Computed values

- copper iron sulfide (CuFe<sub>2</sub>S<sub>3</sub>) (Pnma), P replacing S (next to 2 Cu and 2 Fe), substitution level 1/12: DFT-PBEsol (remark: doubtful: the run may have ended in a false, metastable or unconverged electronic or spin state) density of states within about 0.4 eV of the Fermi level 0.701 states/eV per atom